Simulation summary

compound; symmetry; case; expt.; functional; remark; calculated band gap E_g [eV]
PtAu; P63/mmc; (10-10) slab, t_film = 14.5 Å; bulk Au0.5Pt0.5 (alloy): band gap = 0 eV (metallic, no gap); DFT (PBEsol); -; 0.00
CsGdTe4; P4/nbm; -; -; hybrid DFT (HSE06); doubtful: the k-points may have missed a band edge, or a crossing of bands; 0.59
B8 barium oxide; -; -; BaO (NaCl structure, Fm-3m): band gap = 3.98 eV (2 K, direct, at X); DFT (PBEsol); -; 2.44
Ta2Mo; C2/m; (100) slab, t_film = 8.0 Å; -; r2SCAN+SOC; -; 0.00
Rb2TeO2F4; -; (110) film, about 10 Å thick ({10-10} on the underlying hexagonal axes), with Tl for the outermost Rb; -; DFT (r2SCAN); -; 3.90
Ti3MoRu2; P4/mmm; -; -; hybrid DFT (HSE06); -; 0.00
Mg3S2Se; Immm; (100) slab, t_film = 5.6 Å; -; HSE12s; -; 1.40
LuBiO4; P21/c; -; -; hybrid DFT (HSE06); -; 2.04
Fe2Co5Ge; Pbam; -; -; hybrid DFT (HSE06); -; 0.00
BaCuAgO2; C2/c; -; -; DFT (r2SCAN); -; 2.14
IrZn2Ge; P63/mmc; -; -; HISS; -; 0.00
A15 V3Pd; Pm-3n; -; band gap = 0 eV (A15, a metal, no gap); DFT-LDA; -; 0.00
zinc selenide; R3m; (11-20) slab, t_film = 6.0 Å; bulk ZnSe (F-43m): band gap = 2.6 eV (0 K); hybrid DFT (HSE06); -; 3.11
Sc3Ir2Sn; P4/mmm; (101) surface, 9.0 Å film; -; r2SCAN+D3(BJ)-ATM; -; 0.00
AgAuPdSn; F-43m; (110) slab, t_film = 9.2 Å; -; HISS; -; 0.00
LaPd4Sn2; I4/mcm; (101) slab, t_film = 11.7 Å; -; DFT (r2SCAN); -; 0.00